At the DFT (r2SCAN) level, LaNiPdSbAs (space group P4/nmm) shows a C11 of 164 GPa, a C12 of 84.1 GPa, a C13 of 82.4 GPa, a C33 of 175 GPa, a C44 of 45.3 GPa and a C66 of 40.6 GPa.
At the DFT (r2SCAN) level, ScHfPd6 (space group P4/mmm) shows a total DOS at the Fermi energy calculated with SOC of 0.25 per eV per atom.
At the r²SCAN+rVV10 level, RbTl2U3Se8 (space group Cm) shows a calculated energy gap Eg in the insulating spin channel of 1.95 eV.
At the r²SCAN shifted to the HSE06 gap level, NaPaOS2 (space group Cmcm) shows a calculated E_onset − Eg of 0.00 eV, a threshold energy for direct absorption of 10 per micrometer of 2.35 eV and a photovoltaic efficiency limit of a 0.5 μm film from direct optical transitions of 23.9 %.
At the DFT (r2SCAN) level, Sc4CoCu2Zn (space group R-3m) shows an unscreened Drude plasma frequency ħω_p of 4.03 eV, a smallest principal value of unscreened ħω_p of 3.92 eV, a lowest plasmon frequency of 13.35 eV, a Q_LSP (−ε′/ε″) at 633 nm of 0.01, a solar energy absorption of an opaque layer of 44 % and a daylight transmittance of a 10 nm film of 39 %.
At the r²SCAN+rVV10 level, inverse perovskite La3InO shows a total magnetic moment per atom of 0.00 μB per atom.
According to r²SCAN+rVV10, CdNpI6 (space group P-31m) has a cell volume per atom of 41.3 Å^3/atom.
At the DFT (r2SCAN) level, FePt2Cu (space group Pmmm) shows a Fe 3d electron count per atom (filled states) of 6.4, a mean energy of the filled iron 3d states measured from the Fermi level of -3.85 eV, a Pt 5d electron count per atom (filled states) of 9.1, a mean energy of the filled platinum 5d states measured from the Fermi level of -3.60 eV, a Cu 3d electron count per atom (filled states) of 9.7 and a mean energy of the filled copper 3d states measured from the Fermi level of -2.56 eV.
At the r²SCAN+rVV10 level, NaInTe (space group Cmcm) shows a mean Bader charge on sodium atoms of 0.85 e, a mean Bader charge on indium atoms of 0.26 e and a mean Bader charge on tellurium atoms of -1.11 e.
At the r²SCAN+U+rVV10 level, MoO(HSO4)(SO4) (space group P21/c) shows a C44 of 64.1 GPa, a C55 of 25.4 GPa, a C66 of 22.6 GPa, a C15 of -3.1 GPa, a C25 of 7.3 GPa and a C35 of -7.2 GPa.
At the r²SCAN+U level, K2Li3FeO4 (space group P21/c) shows an iron electric field gradient (Vzz) of 3.63 ×10²¹ V/m² and a Fe quadrupolar asymmetry parameter ηQ of 0.31.
According to r²SCAN+U, PbMn2F8 (space group I-42m) has a ⟨V_Bader⟩(Pb) of 21.2 Å3, a ⟨V_Bader⟩(Mn) of 7.8 Å3 and a ⟨V_Bader⟩(F) of 14.0 Å3.
According to DFT (r2SCAN), GeAs2O7 (space group P-1) has a mean Bader charge on germanium atoms of 2.66 e, a mean Bader charge on arsenic atoms of 2.89 e and a mean Bader charge on oxygen atoms of -1.21 e.
At the DFT (r2SCAN) level, Sc2Pt4Al3 (space group Cmce) shows a density of states at the Fermi level of 0.41 per eV per atom.
At the r²SCAN+rVV10 level, YSc2Te (space group Cmcm) shows a magnetic polarization J of 0.11 T and a degree of spin polarisation at the Fermi energy of 6 %.
At the DFT (r2SCAN) level, InV9S12 (space group R-3) shows a density of states effective mass for electrons of 8.9 m_0, an effective density of states at the conduction band edge at 300 K of 6.7e+20 cm⁻³, an energy offset of the next same-spin conduction band of 0.08 eV, a mh* of 4.6 m_0, a valence-band density-of-states effective mass of 3.1 m_0 and an effective density of states in the valence band at 300 K of 1.4e+20 cm⁻³.
At the DFT (r2SCAN) level, Y3Ru2Au (space group P4/mmm) shows an Y 4d electron count per atom (filled states) of 2.1, a mean energy of the filled yttrium 4d states measured from the Fermi level of -2.05 eV, a Ru 4d electron count per atom (filled states) of 7.5, a mean energy of the filled ruthenium 4d states measured from the Fermi level of -1.66 eV, an Au 5d electron count per atom (filled states) of 9.6 and a mean energy of the filled gold 5d states measured from the Fermi level of -5.11 eV.
At the DFT (r2SCAN) level, Ba2Ni9B6 (space group R-3c) shows a shear modulus G of 51.2 GPa, a Young's modulus of 138 GPa, a ν of 0.35, a mass density of 6.98 g/cm3, an incompressibility K of 151 GPa and an AU of 2.6.
At the r²SCAN+U level, Nd2ScCrO6 (space group P21/c) shows a mean Bader charge on neodymium atoms of 2.19 e, a mean Bader charge on scandium atoms of 2.05 e, a mean Bader charge on chromium atoms of 1.86 e and a mean Bader charge on oxygen atoms of -1.38 e.
At the DFT (r2SCAN) level, Ca2Pt4GaGe3 (space group P-4m2) shows a ⟨V_Bader⟩(Ca) of 13.4 Å3, a ⟨V_Bader⟩(Pt) of 24.2 Å3, a ⟨V_Bader⟩(Ga) of 14.1 Å3 and a ⟨V_Bader⟩(Ge) of 16.2 Å3.
At the r²SCAN shifted to the HSE06 gap + SOC level, CaMg2BiAs (space group P3m1) shows a calculated E_onset − Eg of 0.62 eV, a threshold energy for direct absorption of 10 per micrometer of 2.12 eV, an α_dir(589 nm) of 8.9 per μm and a photovoltaic efficiency limit of a 0.5 μm film from direct optical transitions of 14.0 %.
According to r²SCAN+U, SnWF5 (space group C2/c) has a Sn 5s electron count per atom (filled states) of 1.8, an occupied Sn 5s band center relative to the valence band maximum of -4.00 eV, a Sn 5p electron count per atom (filled states) of 0.8, an occupied Sn 5p band center relative to the valence band maximum of -4.92 eV, a W 5d electron count per atom (filled states) of 3.8 and an occupied W 5d band center relative to the valence band maximum of -2.41 eV.
At the DFT (r2SCAN) level, YAl2N3 (space group Cmc21) shows a hole effective mass along c of 1.1 m_0, a mh* (∥ b) of 1.4 m_0 and an a-axis hole effective mass of 2.2 m_0.
At the DFT (r2SCAN) level, La2YMgC (space group P4/mmm) shows a mean Bader charge on lanthanum atoms of 1.08 e, a mean Bader charge on yttrium atoms of 1.28 e, a mean Bader charge on magnesium atoms of -1.27 e and a mean Bader charge on carbon atoms of -2.18 e.